Relaxed structures from a DFT study of a Si dangling bond (backed by one Ge, one O and one Si) near the interface of HfO2/SiO2 on Si0.5Ge0.5(001) strained to Si

They can include metastable forms and reference structures, such as a clean host or a free molecule. Learned potentials proposed many of the starting structures, and made any amorphous part.

A reaction's end (Ge40H6Hf33NO130Si82, net moment 1 μB), relaxed in r2SCAN:
292
Lattice="10.8885 0 0 0 10.8885 0 1.0953 -0.3708 38.3968" pbc="T T T"
O 8.328 8.113 0.041
Si 9.474 9.263 0.146
Si 4.045 3.852 0.165
Si 4.048 9.43 0.233
Si 1.607 1.732 0.271
Si 1.984 7.049 0.25
Si 7.497 1.801 0.434
Si 9.131 3.611 0.439
Si 7.225 6.961 0.35
Si 0.216 8.102 1.445
Si 2.843 0.085 1.498
Si 5.657 2.743 1.547
Ge 5.617 8.22 1.535
Si 8.492 0.036 1.573
Si 3.042 5.481 1.581
Ge 0.087 2.79 1.677
Si 8.321 5.404 1.683
Si 4.265 1.374 2.913
Si 9.774 6.784 2.941
Ge 1.552 9.511 2.892
Ge 7.032 9.595 2.946
Ge 1.566 4.189 2.98
Ge 4.334 6.833 3.032
Ge 9.766 1.312 3.112
Ge 6.941 4.084 3.07
Si 5.596 0.016 4.342
Si 2.929 2.739 4.307
Si 8.4 8.164 4.298
Si 8.371 2.727 4.42
Si 0.183 5.481 4.409
Si 2.938 8.217 4.356
Ge 5.65 5.481 4.504
Ge 0.271 10.836 4.46
Ge 6.99 1.35 5.76
Ge 1.631 1.409 5.813
Ge 4.2 4.086 5.802
Si 9.734 4.091 5.792
Ge 1.586 6.837 5.757
Ge 7.083 6.875 5.834
Si 4.286 9.547 5.775
Ge 9.687 9.497 5.796
Si 2.973 0.013 7.192
Si 8.363 0.018 7.177
Ge 5.626 2.731 7.183
Si 11.066 2.729 7.192
Si 8.411 5.443 7.2
Si 2.915 5.499 7.2
Si 5.623 8.197 7.196
Ge 11.089 8.152 7.21
Ge 4.281 1.38 8.636
Si 9.702 1.364 8.568
Ge 1.566 4.112 8.574
Ge 7.009 4.11 8.596
Si 4.285 6.819 8.588
Ge 9.709 6.806 8.648
Ge 7.028 9.544 8.59
Ge 1.588 9.552 8.589
Si 11.007 -0.039 9.935
Ge 5.689 0.031 10.044
Si 8.344 2.694 9.964
Si 2.959 2.811 9.99
Si 5.609 5.449 9.984
Si 2.965 8.184 9.972
Si 8.37 8.2 10.027
Ge 11.095 5.443 10.056
Ge 1.564 1.338 11.198
Si 4.32 4.117 11.445
Ge 9.622 4.074 11.391
Ge 6.983 6.809 11.387
Ge 1.602 6.872 11.422
Ge 4.31 9.526 11.421
Si 9.684 9.555 11.436
Ge 7.048 1.397 11.516
Si 2.937 0.1 12.649
Ge 11.015 2.58 12.631
Si 3.001 5.524 12.791
Si 8.308 5.459 12.813
Si 11.053 8.211 12.794
Si 8.349 -0.066 12.914
Si 5.621 2.758 12.89
Ge 5.678 8.182 12.909
Ge 1.571 4.006 13.876
Ge 1.613 9.634 14.039
Si 4.235 1.341 14.176
Si 9.662 6.864 14.155
Ge 9.736 1.289 14.254
Ge 6.97 4.139 14.329
Ge 4.204 6.902 14.374
Ge 7.039 9.536 14.483
Si 10.864 5.146 15.113
Si 2.611 2.528 15.357
Si 0.534 0.211 15.514
Si 8.72 2.995 15.486
Si 3.274 8.836 15.521
Si 5.047 10.457 15.504
Si 5.827 5.783 15.657
Si 8.236 7.842 15.775
O 1.54 1.434 15.937
O 9.879 4.117 15.949
H 1.547 6.806 15.969
O 7.031 6.792 16.11
N 1.175 5.934 16.349
H 1.976 5.318 16.504
O 2.976 3.401 16.708
O 8.21 2.242 16.846
H 5.308 0.029 16.9
O 11.199 10.3 16.941
O 2.444 8.645 16.989
O 5.098 5.415 17.077
H 0.754 6.151 17.254
O 8.927 8.06 17.27
Si 1.282 9.385 17.874
O 6.479 3.552 18.241
Si 7.868 2.729 18.345
Si 2.593 3.349 18.285
O 10.113 5.925 18.333
O 1.078 3.98 18.441
Si 5.315 4.646 18.471
Si 9.779 7.516 18.539
O 11.227 8.244 18.544
O 2.685 1.854 18.85
O 9.224 3.498 18.854
O 3.829 4.174 18.966
Si 10.51 4.487 19.026
O 1.982 10.232 19.059
O 7.475 1.502 19.293
O 5.935 5.573 19.644
Si 2.091 0.749 19.862
O 9.003 7.734 19.966
O 0.596 1.288 20.229
O 6.692 10.074 20.315
Si 7.557 0.549 20.585
O 10.738 4.758 20.584
O 9.155 0.263 20.764
O 2.969 0.602 21.202
Si 6.401 5.191 21.153
Si 10.413 1.037 21.391
O 7.846 4.53 21.409
Si 9.212 7.994 21.565
Hf 6.018 8.808 21.65
O 5.303 4.155 21.783
O 6.409 6.668 21.847
O 10.393 8.95 21.903
O 7.103 1.215 21.977
O 3.275 5.761 21.995
O 10.053 2.42 22.232
Hf 9.72 4.461 22.194
O 4.167 8.235 22.202
O 9.334 6.584 22.414
O 7.879 8.584 22.393
O 2.867 3.147 22.506
Si 3.906 4.369 22.534
O 1.571 7.696 22.48
O 11.06 0.279 22.67
Si 3.036 7.189 22.701
O 5.409 10.286 22.908
Hf 3.172 1.039 23.126
O 11.31 4.817 23.485
Hf 0.713 9.233 23.454
O 2.603 9.958 23.612
Hf 7.601 6.651 23.678
Hf 6.601 0.856 23.869
O 4.925 1.964 23.916
O 1.609 1.812 24.066
O 6.491 5.018 24.149
O 3.856 4.608 24.188
Hf 10.457 1.536 24.301
O 8.431 1.99 24.335
O 8.88 4.871 24.284
O 3.37 7.216 24.375
O 5.899 7.627 24.373
Hf 1.863 3.828 24.513
Hf 4.457 9.204 24.462
O 11.486 7.829 24.99
Hf 10.453 6.037 25.074
O 8.757 7.46 25.125
O 10.656 10.596 25.066
O 6.243 10.154 25.222
Hf 7.519 3.61 25.347
Hf 5.061 5.929 25.318
O 3.737 0.337 25.381
O 11.021 3.072 25.593
O 1.403 5.482 25.802
O 6.604 1.676 25.875
Hf 4.565 2.199 26.057
O 2.739 3.008 26.231
O 5.607 4.014 26.256
Hf 2.18 7.319 26.345
O 3.739 8.775 26.362
O 6.727 6.269 26.649
O 3.783 6.028 26.838
O 9.814 5.996 26.944
O 8.623 9.772 26.856
Hf 6.837 -0.246 27.093
Hf 8.321 7.59 27.123
Hf 10.543 10.417 27.126
O 1.477 0.773 27.174
O 8.02 3.758 27.234
O 1.304 9.118 27.199
Hf 3.04 10.473 27.24
O 9.946 1.45 27.361
Hf 0.963 2.712 27.497
O 4.717 0.883 27.678
O 6.518 8.811 27.884
Hf 6.535 4.916 28.226
O 1.972 6.906 28.403
O 9.996 7.948 28.353
O 7.291 1.134 28.518
O 10.414 3.913 28.53
O 2.268 3.792 28.648
Hf 8.902 2.494 28.709
O 4.933 3.663 28.777
Hf 3.404 5.472 28.827
O 8.046 6.176 28.879
Hf 9.978 5.852 29.089
O 5.252 6.385 29.175
O 2.793 9.724 29.197
O 10.645 10.334 29.204
Hf 0.858 8.511 29.313
Hf 5.627 1.881 29.539
O 0.953 1.866 29.669
O 7.327 3.472 29.732
Hf 5.793 8.325 29.721
O 5.44 10.483 29.984
O 3.757 1.506 30.219
O 11.096 6.933 30.441
Hf 2.385 2.968 30.53
O 9.307 1.881 30.599
O 2.936 5.109 30.709
O 7.41 8.2 30.696
Hf 3.638 10.362 30.849
Hf 10.928 0.489 30.917
O 9.565 4.669 31.059
O 4.427 8.467 31.21
O 0.939 9.359 31.218
O 5.876 2.509 31.564
Hf 7.956 3.244 31.728
O 1.974 0.856 31.924
O 1.08 3.687 31.974
Si 10.602 4.502 32.28
Si 7.738 8.4 32.266
O 3.526 3.376 32.398
O 7.101 4.929 32.4
O 9.199 7.837 32.529
Hf 11.191 7.867 32.481
O 9.906 0.094 32.602
O 2.42 7.209 32.586
O 7.489 9.948 32.634
Si 4.858 2.599 32.843
Hf 2.54 5.182 32.792
O 7.826 1.7 32.946
O 11.261 5.81 32.949
O 3.236 9.835 33.017
O 6.524 7.588 33.08
Si 8.432 0.243 33.248
O 4.289 1.111 33.199
Si 2.775 0.473 33.314
O 4.75 5.941 33.266
Hf 4.081 7.949 33.289
O 9.78 3.577 33.37
Si 6.4 5.935 33.42
O 5.466 3.317 34.174
O 11.219 8.722 34.264
O 1.949 0.773 34.63
O 2.468 5.195 34.749
O 7.211 5.838 34.831
O 8.285 0.062 34.868
Si 10.005 3.428 35.039
O 3.442 7.611 35.14
O 11.53 2.873 35.376
O 3.508 2.539 35.64
O 8.803 2.508 35.565
O 9.671 4.914 35.562
O 9.284 7.465 35.566
Si 5.136 2.795 35.706
Si 10.781 8.137 35.699
O 6.215 1.56 35.83
Si 1.98 1.95 35.759
Si 8.519 6.052 35.788
Si 2.468 6.447 35.772
Si 7.828 1.239 35.88
O 11.847 6.971 36.045
O 10.849 9.213 36.943
O 5.474 3.792 36.951
O 1.895 1.249 37.215
O 2.894 5.881 37.233
O 7.92 5.952 37.292
O 8.165 0.781 37.379
H 5.747 9.612 37.387
H 10.696 3.654 37.498
O 4.026 7.938 38.203
O 3.955 2.367 38.389

A reaction's end (Ge40H6Hf33NO130Si82, net moment 1 μB), relaxed in r2SCAN:
292
Lattice="10.8885 0 0 0 10.8885 0 1.0953 -0.3708 38.3968" pbc="T T T"
O 2.862 2.725 0.048
O 8.326 8.105 0.088
Si 9.476 9.252 0.127
Si 4.047 3.842 0.158
Si 1.982 7.029 0.221
Si 4.052 9.419 0.22
Si 1.604 1.718 0.268
Si 7.224 6.943 0.337
Si 7.497 1.786 0.412
Si 9.135 3.598 0.43
Si 0.218 8.085 1.431
Si 2.846 0.069 1.495
Si 5.662 2.729 1.542
Ge 5.616 8.205 1.529
Si 8.489 0.023 1.565
Si 3.034 5.468 1.574
Ge 0.082 2.774 1.68
Si 8.321 5.385 1.68
Si 4.269 1.358 2.903
Si 9.777 6.767 2.926
Ge 1.553 9.49 2.877
Ge 7.03 9.58 2.934
Ge 1.565 4.173 2.971
Ge 4.326 6.82 3.018
Ge 9.759 1.295 3.104
Ge 6.942 4.065 3.062
Si 5.597 -0.001 4.34
Si 2.928 2.719 4.303
Si 8.397 8.144 4.29
Si 8.37 2.711 4.426
Si 0.18 5.464 4.403
Si 2.934 8.2 4.36
Ge 5.642 5.463 4.495
Ge 0.268 10.813 4.45
Ge 6.992 1.325 5.756
Ge 1.627 1.382 5.798
Ge 4.202 4.065 5.792
Si 9.739 4.073 5.788
Ge 1.585 6.811 5.751
Ge 7.079 6.849 5.818
Si 4.289 9.528 5.77
Ge 9.689 9.474 5.782
Si 2.967 -0.008 7.191
Si 8.367 -0.008 7.179
Ge 5.632 2.711 7.184
Si 11.074 2.705 7.189
Si 8.409 5.423 7.195
Si 2.915 5.473 7.203
Ge 11.088 8.131 7.21
Si 5.631 8.172 7.191
Si 9.713 1.336 8.563
Ge 4.285 1.355 8.624
Ge 1.571 4.081 8.575
Ge 7.016 4.085 8.591
Si 4.293 6.79 8.581
Ge 9.714 6.778 8.641
Ge 1.586 9.525 8.588
Ge 7.035 9.51 8.587
Si 11.021 -0.055 9.953
Ge 5.691 0.001 10.045
Si 8.355 2.67 9.97
Si 2.971 2.783 10.004
Si 5.622 5.427 9.991
Si 2.961 8.149 9.976
Si 8.376 8.166 10.044
Ge 11.098 5.413 10.066
Ge 1.577 1.317 11.211
Ge 9.632 4.043 11.4
Si 4.337 4.095 11.449
Ge 1.612 6.83 11.424
Ge 6.995 6.77 11.395
Ge 4.317 9.487 11.409
Si 9.71 9.513 11.442
Ge 7.051 1.368 11.501
Si 2.941 0.058 12.669
Ge 11.058 2.579 12.668
Si 3.005 5.487 12.813
Si 11.069 8.153 12.813
Si 8.352 -0.082 12.909
Si 5.655 2.729 12.901
Si 8.313 5.426 12.852
Ge 5.686 8.138 12.916
Ge 1.568 4.015 13.929
Ge 1.634 9.565 14.044
Si 4.268 1.296 14.168
Ge 9.767 1.256 14.233
Si 9.711 6.784 14.175
Ge 6.995 4.083 14.368
Ge 4.217 6.861 14.382
Ge 7.047 9.496 14.465
Si 10.995 5.203 15.303
Si 2.637 2.5 15.36
Si 0.555 0.158 15.515
Si 8.781 2.945 15.531
Si 5.085 10.426 15.526
Si 3.286 8.781 15.556
Si 5.843 5.752 15.69
Si 8.272 7.809 15.768
O 1.574 1.375 15.878
O 9.914 4.082 15.914
O 7.069 6.756 16.065
N 1.261 6.023 16.254
H 2.122 5.537 16.463
O 3.024 3.329 16.699
H 5.354 0.017 16.91
O 8.306 2.123 16.851
O 11.219 10.266 16.928
H 1.026 6.633 17.021
O 2.544 8.744 17.032
O 5.094 5.447 17.094
O 8.968 8.075 17.222
O 6.474 3.486 17.94
Si 1.309 9.38 17.904
Si 7.867 2.719 18.31
Si 2.586 3.327 18.278
O 10.07 5.901 18.257
O 1.077 3.946 18.419
Si 5.348 4.554 18.427
Si 9.811 7.483 18.5
O 11.277 8.183 18.477
O 2.654 1.824 18.823
O 9.207 3.52 18.783
O 3.857 4.119 18.93
Si 10.509 4.495 18.978
O 1.923 10.237 19.108
O 7.405 1.622 19.363
O 6.087 5.306 19.627
H 5.498 7.933 19.63
Si 2.043 0.774 19.89
O 9.039 7.746 19.901
O 11.435 1.323 20.213
O 6.622 10.227 20.398
O 10.716 4.772 20.534
Si 7.507 0.654 20.662
O 9.108 0.35 20.774
O 2.904 0.649 21.224
Si 6.418 5.056 21.189
Hf 5.929 8.603 21.268
Si 10.387 1.081 21.404
O 7.864 4.43 21.488
Si 9.184 8.002 21.515
O 5.274 4.076 21.808
O 6.358 6.552 21.821
O 10.344 8.966 21.9
O 7.094 1.345 22.046
O 3.364 5.836 21.989
Hf 9.753 4.498 22.197
O 7.776 8.511 22.215
O 10.077 2.463 22.258
O 4.233 8.344 22.324
O 9.325 6.593 22.365
O 1.625 7.785 22.421
O 2.832 3.207 22.532
Si 3.898 4.406 22.561
O 11.023 0.298 22.668
Si 3.071 7.25 22.714
O 5.034 -0.21 22.997
Hf 3.244 1.041 23.147
Hf 0.696 9.264 23.442
O 11.333 4.87 23.487
Hf 7.576 6.699 23.63
O 2.54 10.015 23.702
Hf 6.484 0.948 23.884
O 4.895 2.181 24.044
O 1.608 1.827 24.104
O 3.829 4.682 24.204
O 6.494 5.058 24.151
Hf 10.459 1.566 24.303
O 8.887 4.905 24.273
O 8.435 2.05 24.379
O 3.357 7.248 24.38
O 5.909 7.641 24.403
Hf 4.497 9.266 24.403
Hf 1.868 3.834 24.511
O 11.48 7.845 24.96
Hf 10.451 6.054 25.073
O 8.747 7.479 25.105
O 6.308 10.161 25.138
O 10.636 10.618 25.068
Hf 7.537 3.651 25.334
Hf 5.066 5.974 25.319
O 3.77 0.423 25.441
O 11.003 3.127 25.602
O 1.393 5.519 25.823
O 6.59 1.689 25.924
Hf 4.562 2.279 26.143
O 2.72 3.064 26.267
O 5.627 4.079 26.277
Hf 2.183 7.36 26.308
O 3.734 8.824 26.319
O 6.722 6.307 26.679
O 3.783 6.072 26.846
O 9.783 6.012 26.943
O 8.62 9.78 26.864
Hf 6.835 -0.215 27.04
Hf 8.311 7.607 27.099
Hf 10.54 10.441 27.107
O 1.469 0.802 27.187
O 8.015 3.768 27.245
O 1.29 9.137 27.19
Hf 3.047 10.502 27.21
O 9.944 1.473 27.359
Hf 0.946 2.742 27.477
O 4.73 0.87 27.731
O 6.484 8.851 27.875
Hf 6.516 4.918 28.211
O 1.959 6.93 28.4
O 9.989 7.952 28.359
O 7.302 1.108 28.53
O 10.397 3.925 28.546
Hf 8.883 2.502 28.694
O 4.921 3.612 28.732
O 2.24 3.822 28.667
Hf 3.372 5.505 28.803
O 8.031 6.172 28.895
Hf 9.959 5.87 29.071
O 5.231 6.383 29.184
O 2.796 9.719 29.182
O 10.638 10.348 29.206
Hf 0.851 8.525 29.291
Hf 5.622 1.845 29.53
O 0.95 1.879 29.697
O 7.301 3.458 29.738
Hf 5.78 8.334 29.697
O 5.426 10.482 30.033
O 3.747 1.502 30.248
Hf 2.391 2.978 30.521
O 11.083 6.949 30.452
O 9.292 1.887 30.606
O 2.956 5.126 30.716
O 7.394 8.214 30.689
Hf 3.605 10.355 30.839
Hf 10.917 0.503 30.903
O 9.544 4.665 31.086
O 4.413 8.455 31.213
O 0.96 9.369 31.212
O 5.871 2.498 31.582
Hf 7.943 3.238 31.706
O 1.967 0.856 31.951
O 1.084 3.706 31.971
Si 10.598 4.505 32.285
Si 7.728 8.416 32.252
O 3.52 3.383 32.414
O 7.104 4.924 32.415
Hf 11.182 7.87 32.439
O 9.189 7.861 32.535
O 9.905 0.09 32.608
O 2.408 7.218 32.595
O 7.475 9.962 32.636
Si 4.85 2.603 32.847
Hf 2.529 5.19 32.763
O 7.836 1.717 32.98
O 11.247 5.818 32.957
O 3.249 9.84 33.04
O 6.526 7.596 33.081
Si 8.431 0.249 33.238
Si 2.776 0.474 33.324
O 4.281 1.133 33.265
O 4.752 5.945 33.274
Hf 4.083 7.953 33.258
O 9.81 3.57 33.398
Si 6.399 5.944 33.41
O 5.459 3.328 34.187
O 11.228 8.708 34.26
O 1.952 0.767 34.653
O 2.46 5.186 34.742
O 7.21 5.845 34.836
O 8.289 0.056 34.87
Si 10.015 3.425 35.043
O 3.452 7.612 35.147
O 11.535 2.873 35.425
O 8.824 2.503 35.608
O 9.673 4.903 35.595
O 9.292 7.458 35.596
O 3.511 2.537 35.696
Si 5.137 2.793 35.697
Si 2.478 6.445 35.743
Si 10.795 8.123 35.68
Si 1.983 1.946 35.763
Si 8.521 6.046 35.775
Si 7.834 1.236 35.864
O 6.222 1.568 35.853
O 11.864 6.976 36.083
O 10.842 9.205 36.943
O 5.472 3.785 36.966
O 1.893 1.238 37.232
O 2.907 5.864 37.218
O 7.916 5.946 37.292
O 8.157 0.76 37.377
H 5.754 9.599 37.378
H 10.726 3.666 37.512
O 4.026 7.927 38.224

A reaction's end (Ge40H6Hf33NO130Si82, net moment 1 μB), relaxed in r2SCAN:
292
Lattice="10.8885 0 0 0 10.8885 0 1.0953 -0.3708 38.3968" pbc="T T T"
O 2.835 2.745 0.001
O 8.299 8.121 0.048
Si 9.451 9.266 0.141
Si 4.024 3.855 0.165
Si 1.958 7.046 0.243
Si 4.022 9.431 0.228
Si 1.584 1.735 0.269
Si 7.202 6.962 0.345
Si 7.474 1.802 0.428
Si 9.105 3.611 0.436
Si 0.19 8.1 1.439
Si 2.818 0.086 1.494
Si 5.633 2.742 1.542
Ge 5.589 8.218 1.529
Si 8.464 0.037 1.57
Si 3.014 5.482 1.579
Ge 0.06 2.79 1.675
Si 8.294 5.405 1.68
Si 4.238 1.376 2.909
Si 9.746 6.785 2.937
Ge 1.525 9.511 2.885
Ge 7.001 9.596 2.942
Ge 1.537 4.191 2.979
Ge 4.304 6.836 3.03
Ge 9.736 1.313 3.108
Ge 6.913 4.084 3.064
Si 5.567 0.019 4.342
Si 2.9 2.739 4.305
Si 8.368 8.164 4.295
Si 8.34 2.728 4.417
Si 0.152 5.486 4.407
Si 2.907 8.219 4.355
Ge 5.618 5.479 4.497
Ge 0.24 10.833 4.452
Ge 1.597 1.406 5.804
Ge 6.96 1.352 5.759
Ge 4.172 4.085 5.799
Si 9.702 4.092 5.788
Ge 1.554 6.843 5.756
Ge 7.05 6.871 5.824
Si 4.255 9.55 5.774
Ge 9.657 9.497 5.791
Si 2.936 0.019 7.192
Si 8.333 0.018 7.171
Ge 5.6 2.733 7.185
Si 11.038 2.729 7.182
Si 8.378 5.445 7.196
Si 2.88 5.497 7.192
Si 5.597 8.195 7.186
Ge 11.06 8.16 7.212
Ge 4.247 1.385 8.633
Si 9.677 1.362 8.563
Ge 1.531 4.111 8.568
Ge 6.979 4.112 8.603
Si 4.252 6.816 8.574
Ge 9.686 6.8 8.642
Ge 7 9.538 8.583
Ge 1.552 9.561 8.602
Ge 5.653 0.023 10.031
Si 10.985 -0.013 9.96
Si 8.33 2.7 9.969
Si 2.92 2.814 9.991
Si 5.57 5.457 9.986
Si 2.931 8.173 9.972
Si 8.343 8.191 10.021
Ge 11.067 5.439 10.06
Ge 1.528 1.372 11.237
Si 4.26 4.138 11.444
Ge 9.614 4.067 11.411
Ge 6.958 6.802 11.376
Ge 1.58 6.856 11.428
Ge 4.286 9.511 11.41
Si 9.672 9.533 11.43
Ge 7.016 1.391 11.486
Si 2.893 0.073 12.64
Ge 11.039 2.651 12.718
Si 5.585 2.754 12.84
Si 8.277 5.457 12.811
Si 11.042 8.187 12.801
Si 8.321 -0.062 12.886
Si 2.959 5.538 12.851
Ge 5.667 8.165 12.898
Si 4.223 1.318 14.118
Ge 1.531 4.098 14.053
Si 9.666 6.821 14.148
Ge 1.587 9.607 14.056
Ge 9.717 1.273 14.227
Ge 6.912 4.112 14.289
Ge 4.198 6.926 14.397
Ge 7.027 9.527 14.459
Si 2.63 2.495 15.36
Si 10.797 5.189 15.351
Si 0.504 0.202 15.519
Si 8.611 2.915 15.458
Si 3.273 8.851 15.538
Si 5.065 10.476 15.484
Si 5.83 5.775 15.644
Si 8.25 7.83 15.755
O 1.538 1.408 15.91
O 9.702 4.066 15.897
O 7.048 6.774 16.07
O 3.131 3.236 16.728
H 2.651 5.332 16.665
O 8.134 2.145 16.818
H 5.313 0.089 16.867
N 2.448 6.298 16.878
O 2.582 8.98 17.049
O 11.152 10.333 16.96
O 5.158 5.386 17.078
O 8.955 8.024 17.24
H 1.537 6.339 17.315
H 3.127 6.601 17.564
Si 1.276 9.453 17.893
O 6.516 3.529 18.246
Si 7.889 2.682 18.323
Si 2.644 3.299 18.275
O 10.154 5.869 18.278
O 1.113 3.887 18.378
Si 5.351 4.612 18.473
Si 9.857 7.459 18.474
O 11.295 8.203 18.453
O 9.268 3.435 18.773
O 2.735 1.821 18.892
Si 10.558 4.433 18.95
O 3.864 4.147 18.964
O 1.842 10.254 19.174
O 7.49 1.482 19.302
O 5.958 5.554 19.64
Si 2.082 0.776 19.922
O 9.1 7.702 19.921
O 0.624 1.403 20.297
O 6.726 10.059 20.32
O 10.762 4.685 20.522
Si 7.589 0.536 20.592
O 9.194 0.275 20.758
Si 6.424 5.178 21.149
O 2.975 0.594 21.247
Si 10.425 1.066 21.417
O 7.875 4.53 21.408
Si 9.265 7.98 21.52
Hf 6.047 8.799 21.654
O 5.328 4.143 21.788
O 6.422 6.656 21.839
O 10.427 8.952 21.885
O 7.139 1.195 21.989
O 3.306 5.758 21.996
Hf 9.769 4.473 22.154
O 4.187 8.236 22.201
O 10.044 2.428 22.281
O 9.381 6.577 22.389
O 7.922 8.556 22.351
O 2.888 3.148 22.524
Si 3.933 4.366 22.54
O 1.592 7.69 22.483
O 11.064 0.283 22.685
Si 3.059 7.187 22.698
O 5.442 10.278 22.913
Hf 3.186 1.042 23.159
Hf 0.73 9.233 23.448
O 11.34 4.825 23.472
Hf 7.637 6.641 23.649
O 2.62 9.952 23.629
Hf 6.619 0.854 23.878
O 4.95 1.971 23.925
O 1.616 1.817 24.08
O 6.516 5.021 24.147
O 3.881 4.611 24.193
Hf 10.465 1.54 24.317
O 8.904 4.869 24.273
O 8.44 1.979 24.358
O 3.396 7.215 24.374
O 5.932 7.629 24.352
Hf 1.884 3.834 24.51
Hf 4.48 9.197 24.455
O 11.503 7.829 24.986
Hf 10.472 6.034 25.066
O 8.773 7.455 25.11
O 10.671 10.592 25.07
O 6.254 10.154 25.231
Hf 7.543 3.614 25.342
Hf 5.088 5.938 25.311
O 3.75 0.352 25.382
O 11.033 3.091 25.596
O 1.423 5.487 25.8
O 6.617 1.677 25.892
Hf 4.586 2.211 26.067
O 2.755 3.014 26.234
O 5.631 4.024 26.256
Hf 2.198 7.323 26.338
O 3.757 8.781 26.358
O 6.739 6.281 26.651
O 3.804 6.033 26.835
O 9.827 5.998 26.938
O 8.635 9.771 26.854
Hf 6.851 -0.243 27.096
Hf 8.337 7.59 27.11
Hf 10.555 10.416 27.122
O 1.487 0.777 27.173
O 8.037 3.763 27.234
O 1.319 9.121 27.197
Hf 3.053 10.479 27.232
O 9.956 1.453 27.354
Hf 0.975 2.717 27.491
O 4.727 0.884 27.684
O 6.529 8.814 27.887
Hf 6.547 4.918 28.217
O 10.012 7.951 28.345
O 1.985 6.908 28.399
O 7.304 1.133 28.528
O 10.426 3.916 28.531
O 2.277 3.794 28.647
Hf 8.913 2.496 28.705
O 4.943 3.66 28.765
Hf 3.415 5.474 28.818
O 8.06 6.178 28.873
Hf 9.99 5.857 29.08
O 5.262 6.383 29.176
O 2.804 9.727 29.193
O 10.655 10.337 29.204
Hf 0.871 8.514 29.308
Hf 5.635 1.882 29.537
O 0.96 1.869 29.669
O 7.334 3.473 29.729
Hf 5.799 8.325 29.717
O 5.447 10.485 29.989
O 3.764 1.51 30.222
O 11.104 6.939 30.44
Hf 2.391 2.971 30.527
O 9.316 1.887 30.599
O 2.947 5.114 30.705
O 7.415 8.199 30.694
Hf 3.643 10.365 30.846
Hf 10.934 0.493 30.913
O 9.567 4.674 31.058
O 4.433 8.469 31.21
O 0.951 9.363 31.216
O 5.879 2.516 31.565
Hf 7.961 3.249 31.721
O 1.979 0.862 31.924
O 1.084 3.695 31.97
Si 10.605 4.508 32.277
Si 7.74 8.402 32.263
O 3.527 3.381 32.398
O 7.104 4.932 32.398
O 9.201 7.841 32.529
Hf 11.193 7.872 32.473
O 9.909 0.094 32.6
O 2.421 7.216 32.584
O 7.491 9.951 32.629
Si 4.86 2.606 32.842
Hf 2.542 5.188 32.783
O 7.832 1.705 32.944
O 11.262 5.816 32.947
O 3.244 9.841 33.019
O 6.527 7.592 33.08
Si 8.434 0.246 33.241
O 4.293 1.119 33.207
Si 2.779 0.478 33.313
O 4.75 5.945 33.261
Hf 4.084 7.954 33.284
O 9.784 3.583 33.369
Si 6.4 5.939 33.414
O 5.462 3.327 34.176
O 11.217 8.724 34.262
O 1.948 0.777 34.627
O 2.465 5.197 34.742
O 7.206 5.838 34.828
O 8.282 0.066 34.863
Si 10.002 3.432 35.035
O 3.442 7.612 35.139
O 11.526 2.877 35.379
O 3.503 2.542 35.646
O 8.8 2.512 35.565
O 9.667 4.916 35.565
O 9.279 7.466 35.568
Si 5.13 2.8 35.702
Si 10.777 8.138 35.694
O 6.21 1.567 35.829
Si 1.974 1.953 35.755
Si 8.514 6.053 35.783
Si 2.465 6.449 35.764
Si 7.823 1.243 35.871
O 11.845 6.977 36.047
O 10.834 9.212 36.943
O 5.46 3.793 36.956
O 1.88 1.251 37.212
O 2.884 5.877 37.228
O 7.907 5.953 37.286
O 8.154 0.781 37.372
H 5.722 9.61 37.382
H 10.674 3.655 37.498
O 3.995 7.943 38.207
